* an O vacancy in amorphous In-W oxide (In:W = 14:1), mean over sites: r2SCAN (remark: a learned potential made the glass; not checked against measurements) lowest single-hop vacancy migration barrier, charge +2 0.59 eV
* the aqueous oxidation of the Si-H bond of SiH(GeH3)(OH)-H (a cluster model of SiGe) by HO2⁻, 3 further explicit waters, etchant at 1 mol/L, multistep oxidation: ωB97M-V/C-PCM//B3LYP-D4 (remark: this method missed its lab check; probably too high, as this functional overestimates saddles with a long O-O bond) Gibbs free energy of activation ΔG‡ at 25 °C for the greatest climb from the reactants or any previously reached minimum 60.0 kJ/mol, log₁₀(k_TST/s⁻¹) per bond (25 °C, [etchant] = 1 M) 2.3
* amorphous-phase GeSe2, reaction Ge-Se + HF → Ge-F + H-Se of one molecule with one Ge-Se bond, one bond chosen as representative, 2.38 Å long, coordination 4 Se at the attacked Ge and 2 Ge at the leaving Se, angle at that Se 80°: r2SCAN+rVV10 (remark: not checked against measurements; a learned potential made the glass) energy of the pre-reaction complex relative to the gas-phase molecule and the bare glass -0.37 eV
* rutile GeO2 (P42/mnm) with W on 4.17% of the Ge sites (1.5×10²¹ cm⁻³), periodic array of neutral dopants, at the undoped r2SCAN lattice, site symmetry mmm, no spin-orbit coupling: TASK on r2SCAN geometries (remark: not checked against measurements; another form is close in energy, and other methods may prefer it) VBM energy of the doped crystal relative to the pristine VBM, after alignment at the host cores -0.025 eV, remaining spectral weight at the top of the valence band 99 %, fraction of the valence band edge state on tungsten 0.1 %, minority-minus-majority spin splitting of the valence band maximum (VBM) 0.004 eV, doping-induced conduction band edge shift (aligned at the host cores) 0.171 eV, remaining spectral weight at the bottom of the conduction band 94 %
* bixbyite-structure In2O3(111) surface hydroxylated with 3.4 bridge-bonded OH per nm², reaction O-H* + Sn(iPr)(NMe2)3 → O-Sn(iPr)(NMe2)2* + HNMe2 (first ligand exchange), 1.78 nm² supercell: HSE06-D3(BJ)//r2SCAN+rVV10 (remark: r2SCAN+rVV10 missed its lab check on barriers; the path ends above the lowest product, and the step's own rise may be far lower) overall energy barrier including desorption (largest rise from any state to a later one) 0.79 eV
* amorphous Al2O3 slab bearing 7.2 OH per square nanometer of surface, band of the O-H stretch of hydrogen-bonded OH bonded to two Al (the higher in wavenumber of 2 such; one mode per cell) at the reacting site before the step O-H* + HfCl4 → O-HfCl3* + HCl, 1.1 nm² surface cell: rev-vdW-DF2 (remark: not checked against measurements; one small patch, and a learned potential made the glass; other bonds also changed, which the equation doesn't show) surface-normal component of the infrared intensity per cell 75 km/mol
* adsorbate-free Cu(111), band of the skeletal bend at C bonded to Mo and O (mixed with the skeletal bend at Mo bonded to five C and four Cu; the highest in wavenumber of 3 such; 3 modes per cell) at the reacting site after the step Mo(CO)6 → Mo(CO)5* + CO*, 0.9 nm² surface cell: rev-vdW-DF2 (remark: such values missed their lab check in r2SCAN+rVV10; the product may have lower forms) intensity-weighted centroid of the harmonic frequencies 571 cm⁻¹
* reaction AlH3(N(CH3)3)* → AlH3* + N(CH3)3* on Al/Sc-terminated Al3Sc(111) precovered with 2.5 Me-amd per nm², 2.03 nm² cell, Me-amd: N,N'-dimethylacetamidinate: optB88-vdW//rev-vdW-DF2 (remark: the same calculation in rev-vdW-DF2 missed its lab check on clean surfaces' barriers; the layer rearranges into a higher form than its reference, and a lower one may exist; only an estimate, as no saddle converged; the clean surface's cell may differ in width) ΔE_a,app (covered − clean), with gas-phase reference states 0.18 eV
* HfZrO4 (hafnium zirconate) (Pc), nitrogen-for-oxygen substitution (NO), at an O site coordinated by 1 Hf and 2 Zr (mean distance 2.11 Å), magnetic moment 0 μB in charge state +3 and 1 μB in charge state +2, metastable configuration in charge state +2: r2SCAN (remark: it has rearranged away from the named sites; such energies were too low in their lab check) vertical emission energy for recombination of a conduction band electron with the defect in charge state +3 0.24 eV
* P_Ir substitutional defect at the coincidence-site interface of IrAl(110) and Ta-terminated WC-structured TaN(0001), one solute per 1.14 nm² of interface, lattice-matched at 9:16 surface cells with a 5.9° twist, mismatch strain of -0.4% and -4.2% taken up by TaN: PBEsol (remark: the same calculation in r2SCAN missed its lab check; an idealized interface, with no sites tried inside the TaN; the conductor would break within itself first) Rice-Wang change in work of separation per solute atom, solute on the TaN fracture surface (negative if embrittling) -1.85 eV
* aqueous-phase reaction between S(O)2(OH)(OOH) and SiH2(GeH3)2 forming H2SO4 and SiH(OH)(GeH3)2, pure water as a continuum only, non-dissociated solutes at 1 mol/L: DLPNO-CCSD(T)/CBS//B3LYP-D4 plus ωB97M-V/SMD solvation (remark: checked against only a few measurements) Gibbs free energy of reaction at 25 °C -432.8 kJ/mol
* bare cubic TaN(100), distorted, surface Ta atom (bonded to 5 N, and to N of the adsorbate; 0.6 Å below the adsorbate-free surface's top heavy atom) beside intact adsorbed pyrrole, coverage 0.65 per nm²: r2SCAN ΔSCF on r2SCAN+rVV10 geometries (remark: its lab check passed, but had no case like this; the thin slab distorts; the surface is metastable, as it has a lower form; the slab is probably too thin, so it may be 0.4 eV off) ΔE_B(Ta 4f7/2) relative to the substrate line -0.14 eV, initial-state term of ΔE_B(Ta 4f7/2) relative to the substrate line -0.23 eV, Ta 4f7/2 final-state shift vs. the substrate line 0.09 eV
* wurtzite Al0.86Sc0.14N(0001) film sandwiched between two Al(111) electrodes under short-circuit boundary conditions, fcc aluminum constrained to the film's in-plane cell, ordered alloy 8 cationic layers thick with minority cations along zigzag chains, one domain, sharp interfaces, polarization directed away from the electrode next to the first layer: r2SCAN+rVV10 (remark: not checked against measurements; an electrode reconstructed) mean Bader charge per cation in cation plane 7 2.32 e, mean Bader charge per cation in cation plane 8 2.09 e
* aqueous cleavage of the Ge-O bond of Ge(GeH3)3-OGeH3 (a cluster model of germanium's native oxide) by H2O2 (keeping its O-O bond), 3 extra explicit H2O, [etchant] = 1 M, direct route, no adduct: PBE0-D3(BJ)/SMD//B3LYP-D4 (remark: this method missed its lab check; the change with temperature is unreliable; rough, as its top isn't a saddle) log₁₀(k_TST/s⁻¹) per bond (80 °C, [etchant] = 1 M) -4.8
* Ru (elemental ruthenium) (Fm-3m), relaxed shear on the (111) plane in the [11-2] direction at a fixed hydrostatic pressure of −2 GPa, stress and strain measured from equilibrium at that pressure: RPBE (remark: not checked against measurements; in r2SCAN an instability sets in before the peak) theoretical shear strength at the first true-stress peak 20.9 GPa, engineering shear strain γ at the ideal shear strength 21 %
* Si (elemental silicon) (Fd-3m), Ge_Si at the perfect screw dislocation, Burgers vector 1/2⟨110⟩, line along ⟨110⟩, core structure: glide set, reconstructed with a double period, one defect per 15.4 Å of line: HSE06 on r2SCAN geometries (remark: not checked against measurements) stable q (core site, E_F − E_V = E_g/2) 0.00 e, thermodynamically stable defect charge state in bulk, midgap Fermi level 0.00 e